Calculated properties

We ran the Wannier-Mott model (on r²SCAN's masses and permittivity) on MgZnS₂ (P4̄m2) (remark: by the Wannier-Mott model) and found that its first singlet exciton binding energy using G0W0 levels is 0.1087 eV.
We ran the Wannier-Mott model (on r²SCAN's masses and permittivity) on CdZnS₂ (P4̄m2) (remark: by the Wannier-Mott model) and found that its first singlet exciton binding energy using G0W0 levels is 0.0536 eV.